Computed values

InGa2AlAs4 (Pm), neutral As vacancy (next to 3 Ga and 1 In), 32-atom cell
functional: HSE06 hybrid DFT
calculated ε(lowest unoccupied) − ε(highest occupied): 0.000 eV
largest single-site spin moment (m$_{max}$): 0.073 Bohr magnetons

SnSi$_5$C$_6$ (P3m1, trigonal), neutral vacant C site (VC) (site 3 of 6), 36-atom cell
functional: RPBE+D3
calculated ε(lowest unoccupied) − ε(highest occupied): 0.000 eV

Pb2Sn4S3Se3 (Pm), neutral Se-on-Pb antisite (next to 5 S and 1 Se), 24-atom cell
functional: AM05
calculated ε(lowest unoccupied) − ε(highest occupied): 0.000 eV

trigonal Se, substitutional Sb atom (SbSe), under +1.6% of biaxial strain in the (0001) plane, 1 in 27
functional: DFT (PBEsol)
calculated ε(lowest unoccupied) − ε(highest occupied): 0.000 eV

ordered W$_{0.5}$Mo$_{0.5}$S$_{0.25}$Se$_{1.75}$ (P3m1, trigonal), neutral S-on-W antisite (SW) (site 2 of 2), 36-atom cell
functional: PBE+D3(BJ)
calculated ε(lowest unoccupied) − ε(highest occupied): 0.000 eV

ordered W$_{0.75}$Mo$_{0.25}$S$_2$ (P$\bar{6}$m2, hexagonal), Cl replacing S (ClS) (site 2 of 4), 1 in 24
functional: rVV10
calculated ε(lowest unoccupied) − ε(highest occupied): 0.000 eV

Si$_3$Ge$_2$Sn (Imm2, orthorhombic), neutral vacant Ge site (VGe) (next to 2 Ge and 2 Sn), 30-atom cell
functional: RPBE
calculated ε(lowest unoccupied) − ε(highest occupied): 0.000 eV

SeS$_2$ (C2, monoclinic), neutral S-on-Se antisite (SSe), 24-atom cell
functional: HSE06@PBE
calculated ε(lowest unoccupied) − ε(highest occupied): 2.049 eV

Pb$_3$S$_2$Se (Cmmm, orthorhombic), In replacing Pb (InPb) (site 2 of 4), 8.33% In
functional: DFT (PBEsol)
calculated ε(lowest unoccupied) − ε(highest occupied): 0.000 eV

WMo$_2$Si$_6$ (C222, orthorhombic)
functional: LAK
calculated ε(lowest unoccupied) − ε(highest occupied): 0.172 eV

Ge$_2$Si$_5$ (Cm, monoclinic), As replacing Ge (AsGe) (site 3 of 4), 25% As
functional: DFT (PBEsol)
calculated ε(lowest unoccupied) − ε(highest occupied): 0.000 eV

ordered Zr$_{0.5}$Ti$_{0.5}$S$_2$ (P$\bar{3}$m1, trigonal), under +1% of biaxial strain in the (0001) plane
functional: PBE+D3(BJ)
calculated ε(lowest unoccupied) − ε(highest occupied): 0.075 eV